Calculated properties

Compound  Case  Method  Remark  Result
amorphous In-Zn mixed oxide with a molar In-to-Zn ratio of 2:1  In atom (bonded to 5 O at 2.04 to 2.18 Å), quenched, defect-free, sample ID 1  DFT-r2SCAN  such values missed their lab check, which had only other elements; a learned potential made the glass  quadrupole coupling C_Q of ¹¹⁵In 275 MHz; field-gradient asymmetry η 0.54
amorphous mixed oxide of indium, gallium and zinc in the atomic proportions 1:1:2  In atom (bonded to 4 O at 1.99 to 2.11 Å), quenched, defect-free, sample ID 1  r²SCAN with semicore states  such values missed their lab check, which had only other elements; a learned potential made the glass  quadrupole coupling C_Q of ¹¹⁵In -375 MHz
amorphous mixed oxide of indium, gallium and zinc in the atomic proportions 1:2:1  In atom (bonded to 6 O at 2.09 to 2.48 Å), quenched, defect-free, sample ID 4  DFT-r2SCAN  such values missed their lab check, which had only other elements; a learned potential made the glass  quadrupole coupling C_Q of ¹¹⁵In 157 MHz; field-gradient asymmetry η 0.47
amorphous mixed oxide of indium, gallium and zinc in the atomic proportions 2:3:1  In atom (bonded to 5 O; 3.44 Å from the defect) at an O vacancy holding two H (charge 0; as two H on metals; the missing O was bonded to 2 In, 1 Ga and 1 Zn; nearest metals In at 1.8 Å, Ga at 2.1 Å, Zn at 2.4 Å, In at 2.4 Å and In at 3.4 Å)  DFT-r2SCAN  such values missed their lab check, which had only other elements; a learned potential made the glass  quadrupole coupling C_Q of ¹¹⁵In -156 MHz; field-gradient asymmetry η 0.86
amorphous mixed oxide of indium, gallium and zinc in the atomic proportions 3:1:2  In atom (bonded to 6 O; 3.98 Å from the defect) at an O vacancy (charge 0; the missing O was bonded to 1 In, 1 Ga and 2 Zn; nearest metals Ga at 1.7 Å, Zn at 1.8 Å, Zn at 1.9 Å, In at 2.6 Å and Ga at 3.3 Å)  LAK on r²SCAN geometries  such values missed their lab check, which had only other elements; a learned potential made the glass  quadrupole coupling C_Q of ¹¹⁵In 281 MHz
In<sub>2</sub>O<sub>3</sub> in the amorphous state  In atom (with a share of the trapped electrons; neighbours O at 2.14, 2.14, 2.16 and 2.45 Å; nearest metal In at 2.88 Å; 3.1 Å from the defect) at interstitial H (charge -1; as a hydroxyl; nearest metals In at 2.4 Å, In at 2.5 Å, In at 2.6 Å, In at 2.8 Å and In at 3.1 Å)  HSE06 on r²SCAN geometries  such values missed their lab check, which had only other elements; a learned potential made the glass; the structure isn't a minimum in HSE06; metals trap two of the electrons, and in HSE06 such forms are almost never as stable as charge +1; includes a lasting rearrangement of the glass  quadrupole coupling C_Q of ¹¹⁵In 232 MHz; field-gradient asymmetry η 0.71
amorphous In-Ga oxide (In:Ga = 3:1)  In atom (bonded to 5 O at 2.05 to 2.24 Å) (the lower in coupling of 2 such), defect-free, quenched sample 3  HSE06 on r²SCAN geometries  such values missed their lab check, which had only other elements; a learned potential made the glass  quadrupole coupling C_Q of ¹¹⁵In 102 MHz
amorphous InGaZnO4  In atom (bonded to 6 O; 3.32 Å from the defect) at an O vacancy (charge 0; the missing O was bonded to 1 In, 1 Ga and 2 Zn; nearest metals In at 1.7 Å, Zn at 1.9 Å, Zn at 2.1 Å, Ga at 2.6 Å and In at 3.3 Å)  DFT-r2SCAN  such values missed their lab check, which had only other elements; a learned potential made the glass  quadrupole coupling C_Q of ¹¹⁵In 128 MHz; field-gradient asymmetry η 0.76
amorphous In-Zn mixed oxide with a molar In-to-Zn ratio of 1:2  In atom (bonded to 6 O; 3.80 Å from the defect) at an O vacancy (charge +2; the missing O was bonded to 4 In; nearest metals In at 2.1 Å, In at 2.2 Å, In at 2.4 Å, In at 2.8 Å and Zn at 3.0 Å)  DFT-r2SCAN  such values missed their lab check, which had only other elements; a learned potential made the glass; includes a lasting rearrangement of the glass  quadrupole coupling C_Q of ¹¹⁵In 234 MHz; field-gradient asymmetry η 0.33
amorphous mixed oxide of indium, gallium and zinc in the atomic proportions 3:2:1  In atom (bonded to 5 O; 3.94 Å from the defect) at interstitial H (charge +1; as a hydroxyl; nearest metals Zn at 2.4 Å, Ga at 2.5 Å, In at 2.6 Å, In at 2.9 Å and Ga at 3.0 Å)  HSE06 on r²SCAN geometries  such values missed their lab check, which had only other elements; a learned potential made the glass  quadrupole coupling C_Q of ¹¹⁵In 278 MHz
amorphous mixed oxide of indium, gallium and zinc in the atomic proportions 5:1:3  In atom (neighbours O at 2.04, 2.10, 2.17, 2.29 and 2.34 Å; nearest metal Zn at 3.05 Å; 2.49 Å from the defect) at interstitial H (charge +1; as a hydroxyl; nearest metals In at 2.5 Å, In at 2.6 Å, In at 2.7 Å, In at 2.7 Å and In at 3.0 Å)  HSE06 on r²SCAN geometries  such values missed their lab check, which had only other elements; a learned potential made the glass  quadrupole coupling C_Q of ¹¹⁵In 316 MHz; field-gradient asymmetry η 0.47
amorphous mixed oxide of indium, gallium and zinc in the atomic proportions 2:1:1  In atom (bonded to 5 O; 3.22 Å from the defect) at interstitial H (charge -1; as H on metal; nearest metals Zn at 1.6 Å, In at 2.1 Å, Ga at 2.7 Å, Zn at 2.8 Å and In at 3.2 Å)  LAK on r²SCAN geometries  such values missed their lab check, which had only other elements; a learned potential made the glass; usually not the lowest form at this charge  quadrupole coupling C_Q of ¹¹⁵In -165 MHz
amorphous In-Ga mixed oxide with a molar In-to-Ga ratio of 2:1  In atom (bonded to 6 O; 2.75 Å from the defect) at interstitial H (charge +1; as a hydroxyl; nearest metals In at 2.5 Å, In at 2.6 Å, Ga at 2.6 Å, In at 2.6 Å and In at 2.7 Å)  DFT-r2SCAN  such values missed their lab check, which had only other elements; a learned potential made the glass  quadrupole coupling C_Q of ¹¹⁵In -54 MHz; field-gradient asymmetry η 0.84
amorphous mixed oxide of indium, gallium and zinc in the atomic proportions 10:1:1  In atom (bonded to 5 O; 3.55 Å from the defect) at interstitial H (charge -1; as a hydroxyl; nearest metals Zn at 2.5 Å, In at 2.6 Å, In at 2.7 Å, In at 3.4 Å and In at 3.6 Å)  HSE06 on r²SCAN geometries  such values missed their lab check, which had only other elements; a learned potential made the glass; it may ionize in a larger cell; metals trap two of the electrons, and in HSE06 such forms are almost never as stable as charge +1; includes a lasting rearrangement of the glass  quadrupole coupling C_Q of ¹¹⁵In -156 MHz
amorphous mixed oxide of indium, gallium and zinc in the atomic proportions 4:2:3  In atom (bonded to 4 O; to 5 O without the defect; 2.43 Å from the defect) at an O vacancy (charge +2; the missing O was bonded to 2 In, 1 Ga and 1 Zn; nearest metals Ga at 2.1 Å, In at 2.4 Å, In at 2.5 Å, Zn at 2.7 Å and In at 3.0 Å)  LAK on r²SCAN geometries  such values missed their lab check, which had only other elements; a learned potential made the glass  quadrupole coupling C_Q of ¹¹⁵In -170 MHz
amorphous In-Zn oxide (In:Zn = 1:5)  In atom (bonded to 6 O; to 5 O without the defect; 2.90 Å from the defect) at interstitial H (charge +1; as a hydroxyl; nearest metals Zn at 2.4 Å, In at 2.8 Å, Zn at 2.8 Å, Zn at 2.8 Å and In at 2.9 Å)  HSE06 on r²SCAN geometries  such values missed their lab check, which had only other elements; a learned potential made the glass; includes a lasting rearrangement of the glass  quadrupole coupling C_Q of ¹¹⁵In -281 MHz
amorphous In-Ga mixed oxide with a molar In-to-Ga ratio of 1:5  In atom (bonded to 6 O; 3.65 Å from the defect) at an O vacancy holding two H (charge 0; as two H on metals; the missing O was bonded to 1 In and 3 Ga; nearest metals Ga at 2.1 Å, Ga at 2.1 Å, In at 2.3 Å, Ga at 2.8 Å and In at 3.5 Å)  DFT-r2SCAN  such values missed their lab check, which had only other elements; a learned potential made the glass  quadrupole coupling C_Q of ¹¹⁵In 181 MHz; field-gradient asymmetry η 0.67
amorphous mixed oxide of indium, gallium and zinc in the atomic proportions 3:1:1  In atom (with a share of the trapped electrons; neighbours O at 2.16, 2.19, 2.29 and 2.33 Å; nearest metal In at 2.81 Å; 3.61 Å from the defect) at interstitial H (charge -1; as a hydroxyl; nearest metals In at 2.5 Å, Zn at 2.7 Å, In at 2.7 Å, In at 2.8 Å and In at 3.1 Å)  HSE06 on r²SCAN geometries  such values missed their lab check, which had only other elements; a learned potential made the glass; it may ionize in a larger cell; metals trap two of the electrons, and in HSE06 such forms are almost never as stable as charge +1; includes a lasting rearrangement of the glass  quadrupole coupling C_Q of ¹¹⁵In -198 MHz; field-gradient asymmetry η 0.81
amorphous mixed oxide of indium, gallium and zinc in the atomic proportions 2:1:3  In atom (with a share of the trapped electrons; neighbours O at 2.20, 2.28 and 2.34 Å; nearest metal Ga at 3.21 Å; 1.92 Å from the defect) at an O vacancy (charge 0; the missing O was bonded to 2 In, 1 Ga and 1 Zn; nearest metals In at 1.9 Å, In at 2.2 Å, Ga at 2.4 Å, Zn at 3.0 Å and Zn at 3.4 Å)  HSE06 on r²SCAN geometries  such values missed their lab check, which had only other elements; a learned potential made the glass; includes a lasting rearrangement of the glass  quadrupole coupling C_Q of ¹¹⁵In -296 MHz; field-gradient asymmetry η 0.54
amorphous mixed oxide of indium, gallium and zinc in the atomic proportions 1:1:4  In atom (bonded to 5 O; 2.57 Å from the defect) at interstitial H (charge +1; as a hydroxyl; nearest metals Zn at 2.5 Å, In at 2.6 Å, Ga at 2.7 Å, In at 2.8 Å and Zn at 2.9 Å)  LAK on r²SCAN geometries  such values missed their lab check, which had only other elements; a learned potential made the glass  quadrupole coupling C_Q of ¹¹⁵In -237 MHz
amorphous In-Ga mixed oxide with a molar In-to-Ga ratio of 1:1  In atom (bonded to 6 O at 2.13 to 2.25 Å), quenched, defect-free, sample ID 3  HSE06 on r²SCAN geometries  such values missed their lab check, which had only other elements; a learned potential made the glass  quadrupole coupling C_Q of ¹¹⁵In -105 MHz
amorphous In-Zn mixed oxide with a molar In-to-Zn ratio of 1:3  In atom (bonded to 5 O; 3.72 Å from the defect) at an O vacancy holding two H (charge +2; as one H on metal and a hydroxyl; the missing O was bonded to 1 In and 3 Zn; nearest metals Zn at 1.9 Å, Zn at 1.9 Å, In at 2.4 Å, Zn at 2.5 Å and Zn at 3.0 Å)  LAK on r²SCAN geometries  such values missed their lab check, which had only other elements; a learned potential made the glass; the sign means little, as η is near 1  quadrupole coupling C_Q of ¹¹⁵In 267 MHz
amorphous mixed oxide of indium, gallium and zinc in the atomic proportions 1:3:6  In atom (bonded to 6 O; to 5 O without the defect; 3.90 Å from the defect) at an O vacancy holding one H (charge +1; as H on metal; the missing O was bonded to 1 Ga and 3 Zn; nearest metals Zn at 1.7 Å, Zn at 1.9 Å, Zn at 2.2 Å, Ga at 2.9 Å and Zn at 2.9 Å)  HSE06 on r²SCAN geometries  such values missed their lab check, which had only other elements; a learned potential made the glass  quadrupole coupling C_Q of ¹¹⁵In 216 MHz
amorphous mixed oxide of indium, gallium and zinc in the atomic proportions 4:1:1  In atom (bonded to 5 O; 3.34 Å from the defect) at interstitial H (charge -1; as H on metal; nearest metals Zn at 1.7 Å, Ga at 1.7 Å, Zn at 2.3 Å, Zn at 2.7 Å and Ga at 3.1 Å)  DFT-r2SCAN  such values missed their lab check, which had only other elements; a learned potential made the glass; usually not the lowest form at this charge  quadrupole coupling C_Q of ¹¹⁵In -211 MHz; field-gradient asymmetry η 0.61